Relaxed structures from a DFT study of HCOOH adsorbed on Rh(111) precovered with 3.0 PF3 per nm²

They can include metastable forms and reference structures, such as a clean host or a free molecule. Learned potentials proposed many of the starting structures, and made any amorphous part.

A slab (CF9H2O2P3Rh64), relaxed in rev-vdW-DF2 with the first 32 atoms held:
81
Lattice="10.7803 0 0 -5.3901 9.336 0 0 0 25" pbc="T T F"
Rh 0 1.556 6
Rh 2.695 1.556 6
Rh 5.39 1.556 6
Rh 8.085 1.556 6
Rh -1.347 3.89 6
Rh 1.347 3.89 6
Rh 4.043 3.89 6
Rh 6.738 3.89 6
Rh -2.695 6.224 6
Rh 0 6.224 6
Rh 2.695 6.224 6
Rh 5.39 6.224 6
Rh -4.043 8.558 6
Rh -1.348 8.558 6
Rh 1.348 8.558 6
Rh 4.043 8.558 6
Rh 1.347 0.778 8.2
Rh 4.043 0.778 8.2
Rh 6.738 0.778 8.2
Rh 9.433 0.778 8.2
Rh 0 3.112 8.2
Rh 2.695 3.112 8.2
Rh 5.39 3.112 8.2
Rh 8.085 3.112 8.2
Rh -1.347 5.446 8.2
Rh 1.347 5.446 8.2
Rh 4.043 5.446 8.2
Rh 6.738 5.446 8.2
Rh -2.695 7.78 8.2
Rh 0 7.78 8.2
Rh 2.695 7.78 8.2
Rh 5.39 7.78 8.2
Rh 2.692 0.01 10.377
Rh 8.082 0.012 10.377
Rh 1.349 2.336 10.39
Rh 4.033 2.337 10.378
Rh 6.741 2.342 10.373
Rh 9.417 2.337 10.374
Rh -2.697 4.681 10.379
Rh -0.007 4.665 10.358
Rh 2.692 4.681 10.374
Rh 5.388 4.667 10.357
Rh -1.356 6.999 10.374
Rh 1.349 7.005 10.38
Rh 4.033 7.005 10.379
Rh 6.735 7.002 10.373
Rh -0.001 9.33 10.358
Rh 5.385 9.327 10.353
Rh -0.013 1.554 12.517
Rh 5.376 1.558 12.511
Rh -1.343 3.896 12.524
Rh 1.324 3.899 12.522
Rh 4.047 3.89 12.516
Rh 6.712 3.9 12.525
Rh -0.008 6.224 12.523
Rh 5.385 6.225 12.522
Rh -4.068 8.572 12.515
Rh -1.343 8.562 12.514
Rh 1.323 8.568 12.524
Rh 4.049 8.565 12.522
Rh 2.686 1.561 12.629
Rh 8.073 1.562 12.71
Rh -2.704 6.232 12.71
Rh 2.691 6.225 12.706
H 0.787 2.403 14.567
O 2.967 1.435 14.755
P 8.025 1.586 14.842
P 2.742 6.236 14.839
P -2.751 6.301 14.843
F 6.642 1.571 15.607
O 0.998 2.253 15.554
F 8.679 2.792 15.629
F 2.599 4.874 15.638
F 7.031 5.37 15.638
F 4.023 6.766 15.597
F -3.108 7.653 15.59
F 8.718 0.421 15.655
C 2.192 1.736 15.671
F -1.447 5.96 15.665
F 1.665 7.055 15.652
H 2.491 1.57 16.718

A slab (CF9H2O2P3Rh64), relaxed in rev-vdW-DF2 with the first 32 atoms held:
81
Lattice="10.7803 0 0 -5.3901 9.336 0 0 0 25" pbc="T T F"
Rh 0 1.556 6
Rh 2.695 1.556 6
Rh 5.39 1.556 6
Rh 8.085 1.556 6
Rh -1.347 3.89 6
Rh 1.347 3.89 6
Rh 4.043 3.89 6
Rh 6.738 3.89 6
Rh -2.695 6.224 6
Rh 0 6.224 6
Rh 2.695 6.224 6
Rh 5.39 6.224 6
Rh -4.043 8.558 6
Rh -1.348 8.558 6
Rh 1.348 8.558 6
Rh 4.043 8.558 6
Rh 1.347 0.778 8.2
Rh 4.043 0.778 8.2
Rh 6.738 0.778 8.2
Rh 9.433 0.778 8.2
Rh 0 3.112 8.2
Rh 2.695 3.112 8.2
Rh 5.39 3.112 8.2
Rh 8.085 3.112 8.2
Rh -1.347 5.446 8.2
Rh 1.347 5.446 8.2
Rh 4.043 5.446 8.2
Rh 6.738 5.446 8.2
Rh -2.695 7.78 8.2
Rh 0 7.78 8.2
Rh 2.695 7.78 8.2
Rh 5.39 7.78 8.2
Rh 2.694 0.007 10.381
Rh 10.772 0.002 10.36
Rh -1.35 2.34 10.377
Rh 1.348 2.332 10.374
Rh 4.034 2.33 10.377
Rh 6.725 2.338 10.36
Rh -2.694 4.667 10.381
Rh -0.01 4.665 10.382
Rh 2.688 4.674 10.358
Rh 5.385 4.675 10.373
Rh -1.359 7.009 10.364
Rh 1.352 7.015 10.368
Rh 4.044 7 10.376
Rh 6.725 7.003 10.374
Rh 0 9.335 10.378
Rh 2.688 9.328 10.373
Rh -0.019 1.546 12.518
Rh 5.389 1.575 12.527
Rh 8.075 1.565 12.506
Rh 1.341 3.912 12.518
Rh 4.03 3.895 12.515
Rh 6.723 3.88 12.521
Rh -2.695 6.242 12.524
Rh -0.008 6.23 12.512
Rh 2.675 6.215 12.523
Rh -1.365 8.549 12.53
Rh -4.058 8.56 12.519
Rh 4.041 8.575 12.527
Rh -1.358 3.896 12.63
Rh 2.682 1.563 12.709
Rh 5.38 6.224 12.713
Rh 1.337 8.565 12.71
H -1.137 5.954 14.569
P 2.646 1.62 14.841
O -1.393 3.583 14.754
P 5.35 6.17 14.845
P 1.356 8.598 14.843
F 7.503 0.419 15.61
F 3.939 2.052 15.638
F 1.626 2.572 15.594
F 4.254 5.319 15.6
F 6.603 5.614 15.642
O -1.106 5.695 15.555
F 1.977 7.384 15.642
F -0.006 8.683 15.64
F 2.327 0.306 15.656
C -1.256 4.402 15.671
F 5.174 7.508 15.664
H -1.253 4.058 16.717

A slab (CF9H2O2P3Rh64), relaxed in rev-vdW-DF2 with the first 32 atoms held:
81
Lattice="10.7803 0 0 -5.3901 9.336 0 0 0 25" pbc="T T F"
Rh 0 1.556 6
Rh 2.695 1.556 6
Rh 5.39 1.556 6
Rh 8.085 1.556 6
Rh -1.347 3.89 6
Rh 1.347 3.89 6
Rh 4.043 3.89 6
Rh 6.738 3.89 6
Rh -2.695 6.224 6
Rh 0 6.224 6
Rh 2.695 6.224 6
Rh 5.39 6.224 6
Rh -4.043 8.558 6
Rh -1.348 8.558 6
Rh 1.348 8.558 6
Rh 4.043 8.558 6
Rh 1.347 0.778 8.2
Rh 4.043 0.778 8.2
Rh 6.738 0.778 8.2
Rh 9.433 0.778 8.2
Rh 0 3.112 8.2
Rh 2.695 3.112 8.2
Rh 5.39 3.112 8.2
Rh 8.085 3.112 8.2
Rh -1.347 5.446 8.2
Rh 1.347 5.446 8.2
Rh 4.043 5.446 8.2
Rh 6.738 5.446 8.2
Rh -2.695 7.78 8.2
Rh 0 7.78 8.2
Rh 2.695 7.78 8.2
Rh 5.39 7.78 8.2
Rh 2.7 0.005 10.357
Rh 10.773 0.005 10.376
Rh 1.336 2.332 10.379
Rh 4.042 2.343 10.373
Rh 6.738 2.343 10.355
Rh 9.431 2.332 10.391
Rh 0.003 4.676 10.356
Rh 2.693 4.669 10.374
Rh 5.378 4.663 10.379
Rh 8.075 4.682 10.38
Rh -1.358 6.999 10.375
Rh 1.341 7.01 10.38
Rh 4.042 7.003 10.357
Rh 6.733 6.996 10.372
Rh -0.002 9.333 10.379
Rh 2.682 9.332 10.371
Rh 2.693 1.55 12.512
Rh 5.386 1.566 12.522
Rh 8.063 1.57 12.52
Rh -1.351 3.898 12.521
Rh 1.323 3.904 12.52
Rh 6.738 3.886 12.527
Rh -0.004 6.214 12.524
Rh 2.688 6.23 12.524
Rh 5.367 6.24 12.523
Rh -4.051 8.567 12.511
Rh -1.365 8.577 12.52
Rh 4.044 8.553 12.512
Rh -0.007 1.558 12.629
Rh 4.032 3.895 12.709
Rh -2.704 6.234 12.713
Rh 1.344 8.563 12.707
H 8.942 2.556 14.562
O 0.224 1.349 14.755
P 3.978 3.875 14.843
P -2.748 6.388 14.841
P 1.372 8.535 14.839
O 9.136 2.383 15.548
F 2.977 2.914 15.602
F 3.623 5.196 15.634
F 6.663 6.241 15.618
F 0.834 7.271 15.62
F -2.263 7.717 15.552
F 2.752 8.665 15.611
F 5.975 0.297 15.657
C -0.521 1.726 15.668
F 5.278 3.49 15.653
F -1.907 5.378 15.716
H -0.258 1.51 16.715

A slab (CF9H2O2P3Rh64), relaxed in rev-vdW-DF2 with the first 32 atoms held:
81
Lattice="10.7803 0 0 -5.3901 9.336 0 0 0 25" pbc="T T F"
Rh 0 1.556 6
Rh 2.695 1.556 6
Rh 5.39 1.556 6
Rh 8.085 1.556 6
Rh -1.347 3.89 6
Rh 1.347 3.89 6
Rh 4.043 3.89 6
Rh 6.738 3.89 6
Rh -2.695 6.224 6
Rh 0 6.224 6
Rh 2.695 6.224 6
Rh 5.39 6.224 6
Rh -4.043 8.558 6
Rh -1.348 8.558 6
Rh 1.348 8.558 6
Rh 4.043 8.558 6
Rh 1.347 0.778 8.2
Rh 4.043 0.778 8.2
Rh 6.738 0.778 8.2
Rh 9.433 0.778 8.2
Rh 0 3.112 8.2
Rh 2.695 3.112 8.2
Rh 5.39 3.112 8.2
Rh 8.085 3.112 8.2
Rh -1.347 5.446 8.2
Rh 1.347 5.446 8.2
Rh 4.043 5.446 8.2
Rh 6.738 5.446 8.2
Rh -2.695 7.78 8.2
Rh 0 7.78 8.2
Rh 2.695 7.78 8.2
Rh 5.39 7.78 8.2
Rh 2.698 0.005 10.376
Rh 5.382 0.007 10.408
Rh 8.077 0.002 10.357
Rh 10.771 0.01 10.374
Rh 1.345 2.333 10.378
Rh 4.039 2.335 10.383
Rh 6.735 2.327 10.369
Rh 9.433 2.328 10.379
Rh 0.001 4.668 10.355
Rh 2.691 4.673 10.38
Rh 5.381 4.668 10.357
Rh 8.082 4.658 10.352
Rh -1.342 7.015 10.372
Rh 1.348 7.011 10.378
Rh 4.028 7.005 10.378
Rh 6.722 7.013 10.356
Rh 2.681 1.572 12.525
Rh 8.078 1.561 12.526
Rh -1.366 3.912 12.527
Rh 1.331 3.901 12.521
Rh 4.037 3.901 12.527
Rh 6.738 3.916 12.516
Rh -2.713 6.211 12.501
Rh -0.022 6.213 12.514
Rh 5.4 6.227 12.526
Rh -4.059 8.541 12.514
Rh 1.352 8.565 12.529
Rh 4.033 8.567 12.521
Rh -1.371 8.538 12.602
Rh -0.008 1.562 12.711
Rh 5.389 1.575 12.708
Rh 2.689 6.23 12.71
P 0.024 1.557 14.84
P 5.528 1.796 14.828
P 2.655 6.263 14.839
O -1.559 8.533 14.785
H -1.655 6.538 15.305
F 6.334 2.997 15.474
F 0.894 0.484 15.626
F 0.541 2.829 15.63
F 1.282 6.47 15.614
F 3.484 7.354 15.629
C -1.693 7.605 15.579
F 6.187 0.644 15.697
F 9.465 1.35 15.654
F 4.216 1.967 15.704
F 3.148 5.005 15.66
O -1.907 7.802 16.869
H -1.949 8.77 17.034

A slab (F9P3Rh64), relaxed in rev-vdW-DF2 with the first 32 atoms held:
76
Lattice="10.7803 0 0 -5.3901 9.336 0 0 0 25" pbc="T T F"
Rh 0 1.556 6
Rh 2.695 1.556 6
Rh 5.39 1.556 6
Rh 8.085 1.556 6
Rh -1.347 3.89 6
Rh 1.347 3.89 6
Rh 4.043 3.89 6
Rh 6.738 3.89 6
Rh -2.695 6.224 6
Rh 0 6.224 6
Rh 2.695 6.224 6
Rh 5.39 6.224 6
Rh -4.043 8.558 6
Rh -1.348 8.558 6
Rh 1.348 8.558 6
Rh 4.043 8.558 6
Rh 1.347 0.778 8.2
Rh 4.043 0.778 8.2
Rh 6.738 0.778 8.2
Rh 9.433 0.778 8.2
Rh 0 3.112 8.2
Rh 2.695 3.112 8.2
Rh 5.39 3.112 8.2
Rh 8.085 3.112 8.2
Rh -1.347 5.446 8.2
Rh 1.347 5.446 8.2
Rh 4.043 5.446 8.2
Rh 6.738 5.446 8.2
Rh -2.695 7.78 8.2
Rh 0 7.78 8.2
Rh 2.695 7.78 8.2
Rh 5.39 7.78 8.2
Rh 2.694 0.008 10.381
Rh 5.39 0.001 10.377
Rh 10.773 0 10.362
Rh 1.351 2.331 10.376
Rh 4.035 2.332 10.38
Rh 6.723 2.338 10.365
Rh 9.429 2.331 10.363
Rh 0.002 4.673 10.362
Rh 2.693 4.674 10.363
Rh 5.38 4.678 10.379
Rh 8.075 4.674 10.358
Rh -1.359 7.013 10.364
Rh 1.351 7.014 10.375
Rh 4.042 7.002 10.377
Rh 6.724 7.008 10.377
Rh 2.686 9.326 10.377
Rh -0.03 1.565 12.528
Rh 5.392 1.577 12.529
Rh 8.084 1.577 12.52
Rh -1.358 3.898 12.525
Rh 1.324 3.912 12.525
Rh 4.031 3.897 12.521
Rh 6.743 3.883 12.527
Rh -2.686 6.223 12.524
Rh -0.018 6.217 12.52
Rh 2.679 6.213 12.526
Rh -1.367 8.547 12.527
Rh -4.058 8.564 12.521
Rh 4.04 8.579 12.528
Rh 2.681 1.564 12.705
Rh 5.387 6.226 12.712
Rh 1.335 8.563 12.707
P 2.652 1.6 14.843
P 5.414 6.237 14.849
P 1.313 8.524 14.844
F 2.277 0.289 15.635
F 3.97 1.96 15.63
F 1.681 2.588 15.597
F 4.494 5.232 15.643
F 6.762 5.941 15.612
F 1.951 7.297 15.606
F 5.018 7.551 15.627
F -0.064 8.548 15.614
F 7.419 0.336 15.652
